{"formula": "Co5GaMn4", "sg": "P4/mmm", "case": "point defect Ni_Co (next to 6 Co and 8 Mn), 1 in 20", "xc": "r2SCAN+rVV10", "average DOS within approximately ±0.4 eV of the Fermi level [states/eV per atom]": 0.725, "spin polarisation near the Fermi level [%]": 47.26, "total spin moment m_s of the cell [μ_B]": 69.03, "highest spin magnetic moment among all atomic sites [μ_B]": 3.222}
{"formula": "Sb4V5", "sg": "I4/m", "xc": "r2SCAN+SOC", "average DOS within approximately ±0.4 eV of the Fermi level [states/eV per atom]": 0.686}